Simulation summary

Calculations on ScPSe3S in P-1 with r²SCAN+rVV10 yield a mean electron mass of 0.94 electron masses.
With r2SCAN meta-GGA, we obtain for Cu2S in Pn-3m a nearest neighbours (Cu–S) of 2.12 Å.
Calculations on the 99Ru nuclear gamma resonance (NGR) spectrum of Ba3Bi2RuO9 in P-3c1 with r2SCAN meta-GGA yield an isomer shift against Ru metal (Ru) of -0.05 mm/s and a quadrupole coupling (Ru) of 0.07 mm/s.
Calculations on K2UO4 in Pbam with r2SCAN meta-GGA yield a hole mass (along c) of 4.8 m_e, a hole mass (along b) of 5.3 m_e and a hole mass (along a) of 9.6 m_e.
With r²SCAN+rVV10, we obtain for MgSiS3 in P21/m a field gradient Vzz (Mg) of 1.90 ×10²¹ V/m², a field gradient's asymmetry (Mg) of 0.19, a quadrupole coupling size (Mg) of 9.13 MHz, a highest NQR line (Mg) of 2.72 MHz, a field gradient Vzz (Si) of -3.16 ×10²¹ V/m² and a field gradient's asymmetry (Si) of 0.12.
With HSE06 hybrid DFT, we obtain for La5Sn2O12 in C2/m a calculated gap of one spin of 5.25 eV.
Calculations on C12H19NNiSi in P-1 with r²SCAN+rVV10 yield an electron mass (along b) of 4.3 m_e and an electron mass (at 11° from [101]) of 30 m_e.
Calculations on LiTiNiAl in F-43m with HSE06 hybrid DFT yield a calculated band gap of 1.10 eV.
Calculations on UTeF in P-6m2 with r2SCAN meta-GGA yield an electrons per atom (filled shells, U 6d) of 1.7, a band centre from the Fermi level (filled shells, U 6d) of -5.00 eV, an electrons per atom (filled shells, U 5f) of 3.2, a band centre from the Fermi level (filled shells, U 5f) of -0.40 eV, an electrons per atom (filled shells, Te 5s) of 1.6 and a band centre from the Fermi level (filled shells, Te 5s) of -11.61 eV.
Calculations on MgMn6GaGe5 in Cm with r2SCAN meta-GGA yield a states at the Fermi level of 0.33 per eV per atom.
Calculations on NaLi2CoH6 in P-3m1 with HSE06 hybrid DFT yield a calculated least direct gap of 4.32 eV and a calculated band gap with spin-orbit coupling of 4.15 eV.
Calculations on Zn4CrSe5 in Cm with r2SCAN meta-GGA yield a resistivity times mean free path along worst axis of 210 ×10⁻¹⁶ Ω m² and a spin polarisation of current of 100 %.
Calculations on AcBeGeH in P3m1 with r2SCAN meta-GGA yield a mean Bader charge (Ac) of 1.75 e, a mean Bader charge (Be) of 1.37 e, a mean Bader charge (Ge) of -2.27 e and a mean Bader charge (H) of -0.86 e.
With r2SCAN meta-GGA, we obtain for MgHf2Zr in P4/mmm a field gradient Vzz (Mg) of -0.97 ×10²¹ V/m², a field gradient's asymmetry (Mg) of 0.00, a quadrupole coupling size (Mg) of 4.68 MHz, a highest NQR line (Mg) of 1.40 MHz, a field gradient Vzz (Hf) of 7.36 ×10²¹ V/m² and a field gradient's asymmetry (Hf) of 0.00.
With r2SCAN meta-GGA, we obtain for SrRh in Cmcm a field gradient Vzz (Sr) of 2.91 ×10²¹ V/m², a field gradient's asymmetry (Sr) of 0.32, a quadrupole coupling size (Sr) of 21.5 MHz, a highest NQR line (Sr) of 3.55 MHz, a field gradient Vzz (Rh) of 7.72 ×10²¹ V/m² and a field gradient's asymmetry (Rh) of 0.35.
With r2SCAN meta-GGA, we obtain for SrLa2YS4 in P2/m an elastic constant (C11) of 136 GPa, an elastic constant (C12) of 40.0 GPa, an elastic constant (C13) of 59.2 GPa, an elastic constant (C22) of 134 GPa, an elastic constant (C23) of 60.0 GPa and an elastic constant (C33) of 117 GPa.